DFT results

O vacancy near the interface of SiO2 on Si(001) under 1.5% biaxial compression, a-SiO2 side, 2.7 Å from interface 1, site with 2 Si nearest neighbors; HISS (remark: one site in one model; shallow levels aren't counted); equilibrium charge state for any Fermi level position in the Si gap 0.00 e
a regular Si-Si bond near the interface of Si4O5N2 on Si(001), 0.1 Å into the amorphous Si4O5N2 from interface 2, at a site bonded to 1 N + 3 Si; TASK (remark: one site in one model; shallow levels aren't counted; a lower state of another sort isn't counted); equilibrium charge state for any Fermi level position in the Si gap 0.00 e
nitrogen vacancy near the Si3N4/Si(001) interface, a-Si3N4 side, 1.6 Å from interface 2, site with 3 Si nearest neighbors; r²SCAN (remark: one site in one model; shallow levels aren't counted); equilibrium charge state for any Fermi level position in the Si gap 1 e